Computed values

GGA-PBEsol gives La2C2P4ClF [Pm] a volume per atom of 20.8 Å³/atom. GGA-PBEsol predicts that tetragonal intermetallic MoCr7 [I4/mmm, tetragonal] (+1% isotropic strain within the (001) plane) has a volume per atom of 11.9 Å³/atom. HSE predicts that BaPdO3 [P63/mmc] has a calculated smallest direct gap of 3.451 eV. r²SCAN predicts that cubic intermetallic LiRh2Ga [Fm-3m, cubic] has an E_form of -0.55 eV per atom. GGA-PBEsol gives Hf4CuGaC2 [P-6m2] a calculated bandgap of 0.00 eV. r2SCANh predicts that cubic niobium ruthenium arsenide (NbRuAs) [F-43m, cubic] (keeping the NbRuSb lattice) has a calculated smallest direct gap of 2.230 eV. r²SCAN gives RbHS [I4/m] (remark: doubtful: two programs disagree under PBEsol) an extraordinary minus ordinary refractive index of -0.060. Experiment gives ZnSnAs2 (chalcopyrite, I-42d) at ambient pressure a band gap of 0.73 eV (at Γ). B3PW91 predicts that chalcopyrite zinc tin arsenide (external pressure of 2 GPa) has a calculated smallest direct gap of 1.042 eV.